C4CrTi3 (No. 166), Mo atom occupying a Ti lattice site (Mo(Ti)) (site 2 of 2), 1 in 12
functional: DFT (r2SCAN)
remark: doubtful
substitution energy: 1.55 eV

AlCu3 (No. 223), Ge atom occupying an Al lattice site (Ge(Al)), 1 in 8
functional: MACE-MPA-0 (machine-learned potential)
substitution energy: 0.74 eV

delafossite CoO2Pd, Hf atom occupying a Co lattice site (Hf(Co)), 1 in 7
functional: rMS-RPBEl
remark: doubtful: it includes the strain energy of another functional's geometry
substitution energy: -4.55 eV

C3Hf2V (No. 164), N atom occupying a C lattice site (N(C)) (next to 3 Hf and 3 V), 1 in 12
functional: LAK
remark: doubtful: it includes the strain energy of another functional's geometry
substitution energy: -1.69 eV

Al4Co3Fe (No. 123), Pd atom occupying a Co lattice site (Pd(Co)) (site 2 of 2), 1 in 12
functional: DFT (PBEsol)
substitution energy: -0.33 eV

La2P3Rh4Sc (No. 115), As atom occupying a P lattice site (As(P)) (8-fold site), 1 in 12
functional: GAM
remark: doubtful: it includes the strain energy of another functional's geometry
substitution energy: -0.09 eV

NiSe (No. 166), Cu atom occupying a Ni lattice site (Cu(Ni)), 1 in 14
functional: optB88-vdW
remark: doubtful: it includes the strain energy of another functional's geometry
substitution energy: 0.36 eV

Bi2O2Sr5 (No. 123), F atom occupying an O lattice site (F(O)), 1 in 8
functional: DFT (r2SCAN)
substitution energy: -0.07 eV

Cl2CuO2Sr2 (No. 139), S atom occupying a Cl lattice site (S(Cl)), 1 in 10
functional: BEEF-vdW
remark: doubtful: it includes the strain energy of another functional's geometry
substitution energy: 2.35 eV

GeSi6C (Amm2), Sb substituting for Ge, 1 in 4
functional: SCAN+rVV10
remark: doubtful: it includes the strain energy of another functional's geometry
substitution energy: 1.03 eV

orthorhombic BeSiN2 (Pna21), In substituting for Si, 1 in 8
functional: optB88-vdW
remark: doubtful: it includes the strain energy of another functional's geometry
substitution energy: 6.47 eV

AlGa2In5N8 (No. 156), C atom occupying a N lattice site (C(N)) (site 2 of 8), 1 in 24
functional: SevenNet-l3i5 (machine-learned potential)
substitution energy: 2.39 eV

B2 RuTi (No. 221), Mo atom occupying a Ti lattice site (Mo(Ti)), 1 in 16
functional: DFT (PBEsol)
remark: doubtful
substitution energy: 2.00 eV

Cu2NiZn3 (No. 164), Ag atom occupying a Cu lattice site (Ag(Cu)) (site 3 of 3), 1 in 12
functional: DFT (r2SCAN)
substitution energy: 0.47 eV

Gd2Mo3O12 (No. 113), Cl atom occupying an O lattice site (Cl(O)) (site 3 of 4), 1 in 24
functional: hybrid DFT (HSE06)
remark: doubtful: it includes the strain energy of another functional's geometry
substitution energy: 2.52 eV

Ir3RhY2 (No. 166), Au atom occupying a Rh lattice site (Au(Rh)), 1 in 4
functional: DFT (r2SCAN)
substitution energy: 0.54 eV